Within MACE-MPA-0 (machine-learned potential), Ti2AgCu [P4mm] is found to have a lowest optical phonon at the zone centre (negative if imaginary) of 130.3 cm⁻¹. Sc5Y2N7 [R-3m] was studied in PET-MAD-S 1.6 (machine-learned potential), where its lowest optical phonon at the zone centre (negative if imaginary) equals 83.70 cm⁻¹. Within DFT-PBEsol, MoSi2-type FeAl2 [I4/mmm] is found to have a lowest optical phonon at the zone centre (negative if imaginary) of 266.1 cm⁻¹. Within DFT-PBE, tetragonal SiS2 [I-42d] is found to have a lowest optical phonon at the zone centre (negative if imaginary) of 117.2 cm⁻¹. AlAgO2 [R-3m, rhombohedral] was studied in MACE-MPA-0 (machine-learned potential), where its lowest optical phonon at the zone centre (negative if imaginary) equals -37.58 cm⁻¹. ordered Mg0.5Zn0.5O [Pmc2_1, orthorhombic] (uniaxial [100] strain of +2%) was studied in rigid-ion Morse (force field), where its lowest optical phonon at the zone centre (negative if imaginary) equals 101.8 cm⁻¹. Within MACE-MPA-0 (machine-learned potential), wurtzite GaAs [P63mc] (+2% biaxial strain in the (10-10) plane, other dimensions held) is found to have a lowest optical phonon at the zone centre (negative if imaginary) of 59.00 cm⁻¹. TaK2AsO6 [Fm-3m, cubic] was studied in DFT-PBEsol, where its lowest optical phonon at the zone centre (negative if imaginary) equals 191.0 cm⁻¹, its mean electronic relative permittivity equals 4.967, its long-wavelength refractive index (mean over directions) equals 2.229 and its birefringence (extraordinary less ordinary index) equals 0.000. Ge4SSe3 [Pmmm] was studied in PET-OMAD-S (machine-learned potential), where its lowest optical phonon at the zone centre (negative if imaginary) equals -111.5 cm⁻¹. ordered Ga0.5Al0.5P [P3m1, trigonal] was studied in DFT-PBEsol, where its lowest optical phonon at the zone centre (negative if imaginary) equals 85.77 cm⁻¹ and its mean electronic relative permittivity equals 9.447. Within GFN1-xTB (tight binding), ordered CuCl0.5Br0.5 [P3m1, trigonal] is found to have a lowest optical phonon at the zone centre (negative if imaginary) of 44.91 cm⁻¹. PbSiGe2 [P-4m2, tetragonal] was studied in DFT-PBE, where its lowest optical phonon at the zone centre (negative if imaginary) equals 53.51 cm⁻¹. Within PET-MAD-S 1.6 (machine-learned potential), GaB3P4 [P-43m, cubic] is found to have a lowest optical phonon at the zone centre (negative if imaginary) of 194.5 cm⁻¹. Sr6CN2S [P4/mmm, tetragonal] was studied in DFT-PBE, where its lowest optical phonon at the zone centre (negative if imaginary) equals -159.3 cm⁻¹. Cd2SrAs2 [P-3m1, trigonal] (+3% [1-100] uniaxial strain, lateral dimensions fixed) was studied in PET-MAD-S 1.6 (machine-learned potential), where its lowest optical phonon at the zone centre (negative if imaginary) equals 58.64 cm⁻¹. stannite HgCu2SiTe4 [I-42m, tetragonal] was studied in DFT-r2SCAN, where its lowest optical phonon at the zone centre (negative if imaginary) equals 36.31 cm⁻¹. Zn3Cd2MgO6 [C222, orthorhombic] was studied in SevenNet-0 (machine-learned potential), where its lowest optical phonon at the zone centre (negative if imaginary) equals 81.23 cm⁻¹. Within PBE+D3(BJ), 1T-HfSe2 [P-3m1, trigonal] is found to have a lowest optical phonon at the zone centre (negative if imaginary) of 100.2 cm⁻¹. Within PET-OMAD-S (machine-learned potential), PbSi2N4 [Cc, monoclinic] is found to have a lowest optical phonon at the zone centre (negative if imaginary) of 68.87 cm⁻¹. Within DFT-PBE, GeSnO3 [Amm2, orthorhombic] is found to have a lowest optical phonon at the zone centre (negative if imaginary) of -218.7 cm⁻¹, a mean electronic relative permittivity of 5.432 and a long-wavelength refractive index (mean over directions) of 2.331. Within DFT-PBE, hcp Rh [P63/mmc] is found to have a lowest optical phonon at the zone centre (negative if imaginary) of 149.6 cm⁻¹. A sheet of SnI2 (on the lattice of GeI2) was studied in CHGNet 0.3.0 (machine-learned potential), where its lowest optical phonon at the zone centre (negative if imaginary) equals 20.95 cm⁻¹. Within DFT-PBEsol, Sn2NS [P4/mmm] is found to have a lowest optical phonon at the zone centre (negative if imaginary) of -201.1 cm⁻¹. Within DFT-r2SCAN, CuPt-ordered Ga0.5Al0.5As (+1.5% [0001] uniaxial strain, lateral dimensions fixed) is found to have a lowest optical phonon at the zone centre (negative if imaginary) of 72.25 cm⁻¹. TiHfSnBaO6 [F-43m, cubic] was studied in MACE-MPA-0 (machine-learned potential), where its lowest optical phonon at the zone centre (negative if imaginary) equals -135.7 cm⁻¹. ordered Sc0.5In0.5N [P4/mmm, tetragonal] (+1% [110] uniaxial strain, lateral dimensions fixed) was studied in PET-MAD-S 1.6 (machine-learned potential), where its lowest optical phonon at the zone centre (negative if imaginary) equals 162.8 cm⁻¹. TeSe3 [P4/mmm, tetragonal] was studied in DFT-r2SCAN, where its lowest optical phonon at the zone centre (negative if imaginary) equals 63.07 cm⁻¹. Within PBE+D3(BJ), La2S2Se [P-3m1, trigonal] is found to have a lowest optical phonon at the zone centre (negative if imaginary) of -41.68 cm⁻¹. ordered ZnSe0.5Te0.5 [P3m1, trigonal] (pressure: 6 GPa) was studied in DFT-PBEsol, where its lowest optical phonon at the zone centre (negative if imaginary) equals 35.70 cm⁻¹. Within MACE-MPA-0 (machine-learned potential), a sheet of HfZrSn2Se8 (+2.4% uniaxial strain in its plane, at right angles to a shortest lattice vector, other dimensions held) is found to have a lowest optical phonon at the zone centre (negative if imaginary) of 33.22 cm⁻¹. HgAl [P-6m2, hexagonal] was studied in DFT-PBEsol, where its lowest optical phonon at the zone centre (negative if imaginary) equals 72.02 cm⁻¹. Ni3Co2Fe [C2/m, monoclinic] was studied in PET-OMat-S (machine-learned potential), where its lowest optical phonon at the zone centre (negative if imaginary) equals 168.3 cm⁻¹.